Simulation summary

coherent periodic TiO2/HfO2 multilayer in the anatase structure with (001)-oriented layers, 1 and 1 cation planes in turn, stress-free, space group C2, the ideal anatase cell's axes a ≤ b, single domain at 0 K and fixed strain
functional: r²SCAN+rVV10 with PBEsol's Born charges and ε∞
remark: this method missed its lab check; the cell is polar, so this may be a frozen ferroelectric's response
smallest eigenvalue of the static dielectric tensor: 13.9
principal static dielectric constant ε2 (ε1 ≤ ε2 ≤ ε3): 27.9
largest principal static dielectric constant: 84.3

perovskite SrTiO3 with 1 substitutional Sr_Ti and 1 V_O in 8 formula units, lowest arrangement found, stress-free, space group P1, pseudocubic axes a ≤ b ≤ c, single domain at 0 K and fixed strain
functional: DFT-LDA
remark: the same calculation in r2SCAN+rVV10 missed its lab check; the cell is polar, so this may be a frozen ferroelectric's response; omits the quantum motion that keeps real SrTiO3 non-polar
smallest eigenvalue of the static dielectric tensor: 37.4
principal static dielectric constant ε2 (ε1 ≤ ε2 ≤ ε3): 60.9
largest principal static dielectric constant: 67.1

Ruddlesden-Popper Ca4Hf3O10, stress-free, space group P21/c, the ideal Ruddlesden-Popper cell's axes a ≤ b, single domain at 0 K and fixed strain
functional: r²SCAN+rVV10 with PBEsol's Born charges and ε∞
remark: the Ruddlesden-Popper cell can't hold tilts that may lower it
smallest eigenvalue of the static dielectric tensor: 19.0
principal static dielectric constant ε2 (ε1 ≤ ε2 ≤ ε3): 21.6
largest principal static dielectric constant: 22.7

perovskite SrHfO3 with 2 N for O and 1 O vacancy in 8 formula units, lowest arrangement found, stress-free, space group P1, pseudocubic axes a ≤ b ≤ c, single domain at 0 K and fixed strain
functional: GGA-PBEsol
remark: the same calculation in r2SCAN+rVV10 missed its lab check
smallest eigenvalue of the static dielectric tensor: 25.4
principal static dielectric constant ε2 (ε1 ≤ ε2 ≤ ε3): 28.9
largest principal static dielectric constant: 35.3

rutile TiO2 with 1 Al for Ti and 1 interstitial Li in 16 formula units, lowest arrangement found, stress-free, space group Cm, the ideal rutile cell's axes a ≤ b, single domain at 0 K and fixed strain
functional: DFT-LDA
remark: the same calculation in r2SCAN+rVV10 missed its lab check; the rutile cell can't hold a distortion that may lower it; undoped rutile TiO2 comes out much too soft
smallest eigenvalue of the static dielectric tensor: 74.6
principal static dielectric constant ε2 (ε1 ≤ ε2 ≤ ε3): 86.8
largest principal static dielectric constant: 137

perovskite GdScO3, (001) film at +1% biaxial strain, space group P21/m, pseudocubic axes a ≤ b, single domain at 0 K and fixed strain
functional: DFT-LDA
remark: not checked against measurements
smallest eigenvalue of the static dielectric tensor: 21.1
principal static dielectric constant ε2 (ε1 ≤ ε2 ≤ ε3): 25.4
largest principal static dielectric constant: 27.6

rutile-based superlattice of TiO2 and SiO2 layered parallel to the (001) plane, 7 and 1 cation planes in turn, stress-free, space group C2/m, the ideal rutile cell's axes a ≤ b, single domain at 0 K and fixed strain
functional: DFT-LDA
remark: the same calculation in r2SCAN+rVV10 missed its lab check; undoped rutile TiO2 comes out much too soft
smallest eigenvalue of the static dielectric tensor: 96.4
principal static dielectric constant ε2 (ε1 ≤ ε2 ≤ ε3): 97.3
largest principal static dielectric constant: 143

rutile TiO2:Ga (3 Ga_Ti + 1 Ga_i per 12 f.u.), lowest arrangement found, stress-free, space group P1, the ideal rutile cell's axes a ≤ b, single domain at 0 K and fixed strain
functional: GGA-PBEsol
remark: the same calculation in r2SCAN+rVV10 missed its lab check; the rutile cell can't hold a distortion that may lower it; undoped rutile TiO2 comes out much too soft
smallest eigenvalue of the static dielectric tensor: 48.0
principal static dielectric constant ε2 (ε1 ≤ ε2 ≤ ε3): 54.4
largest principal static dielectric constant: 97.4